Computed values

Ag(001) on SiC(11−20) (4H structure); r2SCAN+rVV10 (remark: this method failed its lab check); work of separation: 1.86 J/m²; work of adhesion (at most twice the metal's surface energy): 1.86 J/m²; contact angle: 64 degrees; vs observed: Ag on SiC: work of adhesion 0.31 J/m² (ceramic, 1283 K, liquid metal with 4.8 at% Si, reaction-bonded SiC, sessile drop contact angle)